Computed values

| compound | space group | method | result |
|---|---|---|---|
| MgNi4Al3 | P4/mmm | r²SCAN | V<sub>zz</sub>(Mg) -0.42 ×10²¹ V/m²; η of the EFG at Mg 0.00; abs(C<sub>Q</sub>) for Mg 2.01 MHz; highest-frequency Mg NQR line 0.603 MHz |
| Pd<sub>6</sub>In<sub>5</sub>Ga | Cmmm | r²SCAN | V<sub>zz</sub>(Ga) 1.39 ×10²¹ V/m²; η of the EFG at Ga 0.20; abs(C<sub>Q</sub>) for Ga 5.75 MHz; highest-frequency Ga NQR line 2.89 MHz |
| Rb<sub>2</sub>Ag<sub>3</sub>Cl<sub>5</sub> | C2/m | r2SCAN+rVV10 | V<sub>zz</sub>(Rb) -1.20 ×10²¹ V/m²; η of the EFG at Rb 0.02; abs(C<sub>Q</sub>) for Rb 3.88 MHz; highest-frequency Rb NQR line 1.94 MHz |
| Na2GaPuBr6 | R3 | r2SCAN+U | V<sub>zz</sub>(Ga) 0.57 ×10²¹ V/m²; η of the EFG at Ga 0.32; abs(C<sub>Q</sub>) for Ga 2.36 MHz; highest-frequency Ga NQR line 1.20 MHz |
| Ni<sub>12</sub>ZnGe<sub>3</sub> | P4/mmm | r²SCAN | V<sub>zz</sub>(Zn) 0.33 ×10²¹ V/m²; η of the EFG at Zn 0.00; abs(C<sub>Q</sub>) for Zn 0.969 MHz; highest-frequency Zn NQR line 0.291 MHz |
| Sr<sub>2</sub>Ag<sub>3</sub>Sn | Pmc2<sub>1</sub> | r²SCAN | V<sub>zz</sub>(Sn) 5.40 ×10²¹ V/m²; η of the EFG at Sn 0.75 |
| C6H16Br6N4O4Re | P-1 | r2SCAN+rVV10 | V<sub>zz</sub>(Re) 1.78 ×10²¹ V/m²; η of the EFG at Re 0.65; abs(C<sub>Q</sub>) for Re 83.4 MHz; highest-frequency Re NQR line 23.4 MHz |
| FeCo<sub>3</sub> | P4/nmm | r²SCAN | V<sub>zz</sub>(Fe) 0.43 ×10²¹ V/m²; η of the EFG at Fe 0.00 |
| BaAgSi | P2<sub>1</sub>3 | r²SCAN | V<sub>zz</sub>(Ba) -2.11 ×10²¹ V/m²; η of the EFG at Ba 0.00; abs(C<sub>Q</sub>) for Ba 12.0 MHz; highest-frequency Ba NQR line 6.02 MHz; V<sub>zz</sub>(Ag) 15.2 ×10²¹ V/m²; η of the EFG at Ag 0.00 |
| C<sub>5</sub>H<sub>10</sub>Cl<sub>2</sub>CuN<sub>4</sub> | P-1 | r2SCAN+rVV10 | V<sub>zz</sub>(Cu) -12.8 ×10²¹ V/m²; η of the EFG at Cu 0.23; abs(C<sub>Q</sub>) for Cu 68.0 MHz; highest-frequency Cu NQR line 34.3 MHz |
| C<sub>16</sub>H<sub>10</sub>CdN<sub>6</sub>S<sub>2</sub> | P-1 | r2SCAN+rVV10 | V<sub>zz</sub>(Cd) 8.62 ×10²¹ V/m²; η of the EFG at Cd 0.17; V<sub>zz</sub>(S) 21.3 ×10²¹ V/m²; η of the EFG at S 0.21; abs(C<sub>Q</sub>) for S 35.7 MHz; highest-frequency S NQR line 18.0 MHz |
| C<sub>18</sub>H<sub>16</sub>BNO<sub>4</sub> | Cc | r2SCAN+rVV10 | V<sub>zz</sub>(B) -0.59 ×10²¹ V/m²; η of the EFG at B 0.35; abs(C<sub>Q</sub>) for B 0.577 MHz; highest-frequency B NQR line 0.294 MHz; V<sub>zz</sub>(N) 2.14 ×10²¹ V/m²; η of the EFG at N 0.49 |
| In<sub>2</sub>CrCl<sub>4</sub> | I4/mmm | r2SCAN+U+rVV10 | V<sub>zz</sub>(In) -1.76 ×10²¹ V/m²; η of the EFG at In 0.00; abs(C<sub>Q</sub>) for In 32.8 MHz; highest-frequency In NQR line 5.47 MHz; V<sub>zz</sub>(Cr) 3.78 ×10²¹ V/m²; η of the EFG at Cr 0.00 |
| LaPdCuGa | R3m | r²SCAN | V<sub>zz</sub>(La) -9.91 ×10²¹ V/m²; η of the EFG at La 0.00; abs(C<sub>Q</sub>) for La 49.3 MHz; highest-frequency La NQR line 10.6 MHz; V<sub>zz</sub>(Pd) 12.2 ×10²¹ V/m²; η of the EFG at Pd 0.00 |
| TaSeBr | C2/m | r2SCAN+rVV10 | V<sub>zz</sub>(Ta) -7.82 ×10²¹ V/m²; η of the EFG at Ta 0.01; abs(C<sub>Q</sub>) for Ta 600 MHz; highest-frequency Ta NQR line 128 MHz; V<sub>zz</sub>(Se) 2.97 ×10²¹ V/m²; η of the EFG at Se 0.29 |
| RuRh<sub>2</sub>In<sub>4</sub> | I4/mmm | r²SCAN | V<sub>zz</sub>(In) 16.1 ×10²¹ V/m²; η of the EFG at In 0.44; abs(C<sub>Q</sub>) for In 300 MHz; highest-frequency In NQR line 49.2 MHz |
| bismuthyl iodate | Pca2<sub>1</sub> | r2SCAN+rVV10 | V<sub>zz</sub>(Bi) 19.7 ×10²¹ V/m²; η of the EFG at Bi 0.97; abs(C<sub>Q</sub>) for Bi 201 MHz; highest-frequency Bi NQR line 30.8 MHz; V<sub>zz</sub>(I) -56.9 ×10²¹ V/m²; η of the EFG at I 0.05 |
| CsK2MgF5 | Immm | r²SCAN | V<sub>zz</sub>(Cs) 13.9 ×10²¹ V/m²; η of the EFG at Cs 0.40; abs(C<sub>Q</sub>) for Cs 1.15 MHz; highest-frequency Cs NQR line 0.243 MHz; V<sub>zz</sub>(K) -1.54 ×10²¹ V/m²; η of the EFG at K 0.48 |
| Sr2SnTe4 | Ama2 | r2SCAN+rVV10 | V<sub>zz</sub>(Sn) 3.08 ×10²¹ V/m²; η of the EFG at Sn 0.09 |
| CeZnAsN | R-3m | r²SCAN | V<sub>zz</sub>(Zn) 2.75 ×10²¹ V/m²; η of the EFG at Zn 0.00; abs(C<sub>Q</sub>) for Zn 8.12 MHz; highest-frequency Zn NQR line 2.44 MHz; V<sub>zz</sub>(As) 2.51 ×10²¹ V/m²; η of the EFG at As 0.00 |
| NbMo<sub>6</sub>Cr | Amm2 | r²SCAN | V<sub>zz</sub>(Nb) -0.58 ×10²¹ V/m²; η of the EFG at Nb 0.16; abs(C<sub>Q</sub>) for Nb 4.46 MHz; highest-frequency Nb NQR line 0.741 MHz; V<sub>zz</sub>(Cr) -0.07 ×10²¹ V/m²; η of the EFG at Cr 0.35 |
| MgZrPt | Pnma | r²SCAN | V<sub>zz</sub>(Mg) -0.31 ×10²¹ V/m²; η of the EFG at Mg 0.69; abs(C<sub>Q</sub>) for Mg 1.49 MHz; highest-frequency Mg NQR line 0.415 MHz; V<sub>zz</sub>(Zr) 2.26 ×10²¹ V/m²; η of the EFG at Zr 0.29 |
| ZnInAlO4 | Cmcm | r²SCAN | V<sub>zz</sub>(Zn) -7.81 ×10²¹ V/m²; η of the EFG at Zn 0.82; abs(C<sub>Q</sub>) for Zn 23.0 MHz; highest-frequency Zn NQR line 6.27 MHz; V<sub>zz</sub>(In) -7.62 ×10²¹ V/m²; η of the EFG at In 0.15 |
| Rb2ZnP2Se6 | P-1 | r2SCAN+rVV10 | V<sub>zz</sub>(Zn) 2.47 ×10²¹ V/m²; η of the EFG at Zn 0.26; abs(C<sub>Q</sub>) for Zn 7.29 MHz; highest-frequency Zn NQR line 2.16 MHz |
| La<sub>2</sub>CuZnSi<sub>2</sub> | P-6m2 | r²SCAN | V<sub>zz</sub>(La) -2.07 ×10²¹ V/m²; η of the EFG at La 0.00; abs(C<sub>Q</sub>) for La 10.3 MHz; highest-frequency La NQR line 2.21 MHz; V<sub>zz</sub>(Cu) 8.19 ×10²¹ V/m²; η of the EFG at Cu 0.00 |
| Ta3CrAl2C | Fd-3m | r²SCAN | V<sub>zz</sub>(Ta) -20.4 ×10²¹ V/m²; η of the EFG at Ta 0.68; abs(C<sub>Q</sub>) for Ta 1567 MHz; highest-frequency Ta NQR line 320 MHz; V<sub>zz</sub>(Cr) 1.45 ×10²¹ V/m²; η of the EFG at Cr 0.00 |
| C<sub>4</sub>H<sub>11</sub>BBrF<sub>4</sub>N | P2<sub>1</sub>/m | r2SCAN+rVV10 | V<sub>zz</sub>(B) 0.162 ×10²¹ V/m²; η of the EFG at B 0.49; abs(C<sub>Q</sub>) for B 0.159 MHz; highest-frequency B NQR line 0.083 MHz; V<sub>zz</sub>(N) 0.86 ×10²¹ V/m²; η of the EFG at N 0.55 |
| La<sub>2</sub>Pd<sub>3</sub>CuGa<sub>4</sub> | P-4m2 | r²SCAN | V<sub>zz</sub>(La) 4.45 ×10²¹ V/m²; η of the EFG at La 0.42; abs(C<sub>Q</sub>) for La 22.2 MHz; highest-frequency La NQR line 4.67 MHz; V<sub>zz</sub>(Cu) 1.42 ×10²¹ V/m²; η of the EFG at Cu 0.00 |
| V<sub>2</sub>FeCoP<sub>2</sub> | Pmc2<sub>1</sub> | r²SCAN | V<sub>zz</sub>(Fe) 1.38 ×10²¹ V/m²; η of the EFG at Fe 0.49; V<sub>zz</sub>(Co) -1.63 ×10²¹ V/m²; η of the EFG at Co 0.58; abs(C<sub>Q</sub>) for Co 16.6 MHz; highest-frequency Co NQR line 3.42 MHz |
| TbCuB5O10 | Ibam | r2SCAN+U | V<sub>zz</sub>(Cu) -17.9 ×10²¹ V/m²; η of the EFG at Cu 0.18; abs(C<sub>Q</sub>) for Cu 95.3 MHz; highest-frequency Cu NQR line 47.9 MHz |
| LaCrTiO<sub>6</sub> | P-31c | r2SCAN+U | V<sub>zz</sub>(O) 3.46 ×10²¹ V/m²; η of the EFG at O 0.85; abs(C<sub>Q</sub>) for O 2.14 MHz; highest-frequency O NQR line 0.580 MHz |
| KTb<sub>2</sub>CuS<sub>4</sub> | Cmcm | r²SCAN | V<sub>zz</sub>(K) 0.68 ×10²¹ V/m²; η of the EFG at K 0.64; abs(C<sub>Q</sub>) for K 0.990 MHz; highest-frequency K NQR line 0.527 MHz; V<sub>zz</sub>(Cu) -2.46 ×10²¹ V/m²; η of the EFG at Cu 0.92 |